Calculated properties

zinc-blende beryllium selenide was studied in GGA-PBEsol, where its static dielectric constant equals 7.8.
Within DFT-LDA, ordered Sc₀.₆In₀.₂Ga₀.₂N (R3m, no. 160) is found to have a static dielectric constant of 43.6.
yttrium niobate (YNbO₄) (P2₁, no. 4) was studied in GGA-PBEsol, where its static dielectric constant equals 25.0.
Ag₃NbS₃Te (R3m, no. 160) was studied in GGA-PBEsol, where its static dielectric constant equals 6.4.
Within PBE+D3(BJ), LiO4I (I41/a) is found to have a static dielectric constant of 12.1.
Within GGA-PBE, CsCl-type CsBr (Pm-3m) is found to have a static dielectric constant of 9.5. When it is measured, the static permittivity is 6.51 (298 K, at 1 MHz).
Within GGA-PBEsol, ordered Sc₀.₅Al₀.₅N (P4̄m2, no. 115) is found to have a static dielectric constant of 11.0.
ordered AlAs₀.₂₅Sb₀.₇₅ (P4̄3m, no. 215) was studied in GGA-PBEsol (remark: doubtful), where its static dielectric constant equals 13.1.